Computed values

Formula & Case & Theory & Remark & Thermochemical threshold energy at 0 K [eV] \\
\hline
the gas-phase dissociative ionization e⁻ + HNSi → NH + Si⁺ + 2 e⁻ & parent molecule: iminosilylene & B2GP-PLYP-D3(BJ)//ωB97X-D3(BJ) & not checked against measurements & 14.47 \\
gas-phase dissociative ionization e⁻ + GaCl(NMe3) → Ga(NMe3)⁺ + Cl + 2 e⁻ & - & B2GP-PLYP-D3(BJ)//ωB97X-D3(BJ) & not checked against measurements & 9.46 \\
gas-phase dissociative electron attachment e⁻ + Ni(CO)3(NMe3) → Ni(CO)2(NMe3)⁻ + CO & - & PBE0-D3(BJ)//ωB97X-D3(BJ) & not checked against measurements; the double hybrid and the other functionals disagree & 1.11 \\
the gas-phase dissociative electron attachment e⁻ + Se(SiH3) → Se⁻ + SiH3 & - & CCSD(T)//ωB97X-D3(BJ) & not checked against measurements & 1.13 \\
gas-phase DI process e⁻ + Ge(NH2)3 → 2e⁻ + Ge(NH2)2⁺ + NH2 & - & ωB97M-V//ωB97X-D3(BJ) & not checked against measurements & 10.08 \\
dissociative ionization of gas-phase SiI3 by electron impact to give SiI2⁺ + I + 2e⁻ & - & r²SCAN-D4//ωB97X-D3(BJ) & not checked against measurements & 10.27 \\
dissociative electron capture by gaseous CoHF to give CoF⁻ and atomic hydrogen & - & PBE0-D3(BJ)//ωB97X-D3(BJ) & not checked against measurements & 1.41 \\
gas-phase DI process e⁻ + Ir(CO)3 → 2e⁻ + Ir(CO)2⁺ + CO & - & ωB97M-V//ωB97X-D3(BJ) & not checked against measurements; a ground state's spin is unsure & 9.68 \\
gas-phase dissociative ionization e⁻ + CuH(hfac) → Cu(hfac) + H⁺ + 2 e⁻ & hfac: hexafluoroacetylacetonato & PBE0-D3(BJ)//ωB97X-D3(BJ) & not checked against measurements & 15.42 \\
dissociative electron ionisation of an isolated CF3CH=CF2 molecule into CF2CHCF2⁺, atomic fluorine and 2 outgoing electrons & parent molecule: 1,1,3,3,3-pentafluoropropene & ωB97M-V//ωB97X-D3(BJ) & - & 12.39 \\
gas-phase dissociative electron attachment e⁻ + BMe(NH2) → BMe + NH2⁻ & - & B2GP-PLYP-D3(BJ)//ωB97X-D3(BJ) & not checked against measurements & 3.99 \\
reaction GeOI2(g) + e⁻ → GeI2⁺(g) + O⁻(g) + e⁻ & - & PBE0-D3(BJ)//ωB97X-D3(BJ) & not checked against measurements & 10.90 \\
the gas-phase dissociative ionization e⁻ + LaCl2(NMe2) → LaCl(NMe2) + Cl⁺ + 2 e⁻ & - & r²SCAN-D4//ωB97X-D3(BJ) & not checked against measurements & 18.35 \\
the gas-phase dissociative ionization e⁻ + Si(NH2)(NMe2)3 → Si(NMe2)3⁺ + NH2 + 2 e⁻ & - & PBE0-D3(BJ)//ωB97X-D3(BJ) & not checked against measurements & 9.52 \\
electron-induced loss of a singly charged bromine cation from gas-phase IrBr2 leaving neutral IrBr and 2 free electrons & - & ωB97M-V//ωB97X-D3(BJ) & not checked against measurements; includes a large, rough spin-orbit shift & 14.98 \\
dissociative ionization of gas-phase TiFCl by electron impact to give TiF⁺ + Cl + 2e⁻ & - & B2GP-PLYP-D3(BJ)//ωB97X-D3(BJ) & not checked against measurements & 11.89 \\